First-principles data

MoAg [Cmmm], uniaxial strain ε = -2% along [001]
functional: PBEsol
d_max from Ag to its first coordination shell: 2.897 Å
mean lateral strain ε_lat: 0.563 %

Pt2AgCu5 [Cmmm], (010) biaxial strain, ε = -0.75%
functional: PBEsol
d_max from Ag to its first coordination shell: 2.746 Å
out-of-plane strain normal to (010): 1.110 %

Ag3AuCu2Sn2 [Pm], (010) biaxial strain, ε = -1.5%
functional: PBEsol
d_max from Ag to its first coordination shell: 3.059 Å
out-of-plane strain normal to (010): 2.096 %

Au4AgIn2Sn [Pmm2], -2.25% uniaxial strain along [100]
functional: r2SCAN
d_max from Ag to its first coordination shell: 3.020 Å
mean lateral strain ε_lat: 0.767 %

Ag2PbSnS4 [C2/m], uniaxial strain ε = +1.6% along [100]
functional: PBEsol
d_max from Ag to its first coordination shell: 2.721 Å
mean lateral strain ε_lat: -0.553 %

CoAgCu [Imm2]
functional: PBEsol
d_max from Ag to its first coordination shell: 2.659 Å

Ag5NiSn2 [Pmmn], (100) biaxial strain, ε = -1.6%
functional: PBEsol
d_max from Ag to its first coordination shell: 3.020 Å
out-of-plane strain normal to (100): 1.755 %

AgCuCd [Imma]
functional: PBEsol
d_max from Ag to its first coordination shell: 3.072 Å